* Mo(110) surface with a 1/2 ML (2×1) oxygen overlayer in threefold sites, surface Mo atom (bonded to O and 10 Mo, and to C of the adsorbate; 1.1 Å below the adsorbate-free surface's top heavy atom; one of 2 alike) beside reacted AlMe2(OiPr) (split into C4H10AlO (on Mo and O) and CH3 (on Mo)), surface coverage 0.89 nm⁻²: PBEsol ΔSCF on r2SCAN+rVV10 geometries (remark: its lab check passed, but had no case like this; other products may be lower) Mo 3d5/2 core-level binding energy (CLBE, Fermi-level reference, aligned to one measured peak) 227.96 eV, Mo 3d5/2 BE shift from the substrate signal 0.07 eV